formula	space group	case	theory	remark	result
amorphous In-Ga-Zn oxide (In:Ga:Zn = 2:1:3)	-	Zn atom (bonded to 4 O; 2.46 Å from the defect) at interstitial H (charge -1; as a hydroxyl; nearest metals Zn at 2.4 Å, Zn at 2.5 Å, In at 2.6 Å, In at 2.6 Å and In at 2.7 Å)	r2SCAN	not checked against measurements; a learned potential made the glass; metals trap two of the electrons, and in HSE06 such forms are almost never as stable as charge +1; includes a lasting rearrangement of the glass; without the cell's charged background, about 0.2 eV higher per unit of positive charge; with the core hole its sign may differ	Zn 1s XPS binding energy shift (initial-state approximation) referenced to the mean of all Zn sites in the defect-free film -0.16 eV; initial-state zinc 1s core-electron binding energy minus that of the same atom without the defect -0.03 eV
In2O3 in the amorphous phase	-	H atom (of a hydroxyl; nearest O at 0.970 and 2.21 Å; its O has In at 2.31 Å (which has 6 O), In at 2.32 Å (6 O), In at 2.49 Å (6 O)) at interstitial H (charge -1; as a hydroxyl; nearest metals In at 2.6 Å, In at 2.7 Å, In at 2.7 Å, In at 2.8 Å and In at 2.9 Å)	r2SCAN	such values missed their lab check, which had only other elements; a learned potential made the glass; it may ionize in a larger cell; metals trap two of the electrons, and in HSE06 such forms are almost never as stable as charge +1	²H C_Q 0.289 MHz; quadrupolar asymmetry parameter ηQ 0.03
BH3 adsorbed on the clean, buckled-dimer Ge(100)-p(2×2) surface	-	non-dissociative adsorption, θ = 0.78 nm⁻²	rev-vdW-DF2//r²SCAN+rVV10	the same calculation in r2SCAN+rVV10 missed its lab check	ΔE_ads relative to ½ B2H6(g) -0.17 eV
β-Si3N4	-	Pb_Si, total magnetic moment 0 μB for q = 0 and 1 μB for q = -1	DD-r²SCAN	one charge is never the lowest (negative U); such values missed their lab check	E_rel (q = 0, from the q = -1 geometry) 1.04 eV; Huang-Rhys parameter for charge state 0, from the relaxed geometry of charge state -1 18; effective mode energy in charge state 0, one-dimensional 0/-1 configuration coordinate 52 meV; E_rel (q = -1, from the q = 0 geometry) 1.00 eV; Huang-Rhys parameter for charge state -1, from the relaxed geometry of charge state 0 18; effective mode energy in charge state -1, one-dimensional 0/-1 configuration coordinate 47 meV
tantalum carbide (TaC)	Fm-3m	random substitution of carbon by chlorine, 12% of C sites, equivalent to 5.8 per 100 total lattice sites	PBEsol	-	minimum Cl–Cl nearest-neighbor distance 2.75 Å; smallest separation between any chlorine atom and its nearest carbon neighbour 2.79 Å; smallest separation between any chlorine atom and its nearest tantalum neighbour 2.32 Å; minimum C–C nearest-neighbor distance 2.99 Å; smallest separation between any carbon atom and its nearest tantalum neighbour 1.99 Å; minimum Ta–Ta nearest-neighbor distance 2.65 Å
the aqueous oxidation of the Si-H bond of SiH(GeH3)2-H (a cluster model of SiGe) by H2O2	-	3 further explicit waters, etchant at 1 mol/L, multistep oxidation	r²SCAN-D4/SMD//B3LYP-D4	this method missed its lab check; the change with temperature is unreliable	log₁₀(k_TST/s⁻¹) per bond (80 °C, [etchant] = 1 M) -3.4
amorphous SiO2 with a surface OH density of 4.1 nm⁻²	-	O atom (in a molecule with no bond to the surface; bonded to C and Si; one of 2 alike) of intact adsorbed (3-aminopropyl)triethoxysilane, surface concentration Γ = 0.69 nm⁻²	HSE06 ΔSCF on r²SCAN+rVV10 geometries	not checked against measurements; one small patch, and a learned potential made the glass; the surface is metastable, as it has a lower form	core-level O 1s binding-energy shift (relative to O bonded to C and Si in gaseous APTES) 0.48 eV
α-AlF3(01-12) at its fivefold site	-	top Al atom (originally bonded to 5 F) carrying 1 py (py = pyridine), 1.92 nm² cell	r²SCAN+rVV10	-	Bader partial charge on the aluminum atom 2.64 e; total net charge on the ligands (Bader) 0.08 e; distance the Al atom is displaced outwards 0.27 Å; shortest bond length between the Al atom and the surface 1.79 Å; remaining surface coordination of the Al atom, ligands excluded 5